DFT results

BiSbSTe2, sheet
functional: HSE06 hybrid DFT
remark: doubtful
ionization energy: 5.40 eV

As1 Br1 Sn2 in Pmn2<sub>1</sub>, #31, nanosheet, thickness of 2 layers
functional: SCAN
ionization energy: 5.26 eV

gallium aluminum tungsten oxide (GaAlWO<sub>6</sub>) in P-42<sub>1</sub>m, #113, (100) surface, 6.9 Å thick layer
functional: PBE0@PBE
ionization energy: 9.41 eV

ZrGeO<sub>4</sub> (zirconium germanate) in Cmmm, #65, (010) surface, 16.9 Å thick layer
functional: HSE06@PBE
ionization energy: 8.52 eV